Formula	Functional	Remark	Shortest distance to an Cu atom at the most stable adsorption site [angstrom]	Elevation above the unadsorbed surface's outermost atom at the energetically lowest site [angstrom]	Bader charge at the preferred adsorption site [e]	Absolute Hirshfeld spin moment of the adatom at its most stable site [μB]
a single Ir adatom on Cu(111) under 1.5% of biaxial tension	r2SCAN+rVV10	functionals disagree on its spin	2.33	1.71	-0.43	1.05